Within r2SCAN+rVV10, Ag2AuI3 in Cmc21, #36 is found to have a net magnetization of 0.00 Bohr magnetons per atom.